Computed values

According to LDA, the (100) surface of TiPdAu (space group I4mm) (8.3 Å film) has an electronic DOS in a window of about ±0.2 eV centered on the Fermi energy of 1.171 states/eV per atom.

According to PBEsol, the (111) surface plane of cubic Cu₂Co (space group Fm3̄m, No. 225) (slab thickness = 9.4 Å) has an electronic DOS in a window of about ±0.2 eV centered on the Fermi energy of 1.617 states/eV per atom, a near-EF spin polarization of -74.21 % and a largest on-site spin moment of 1.574 μ_B.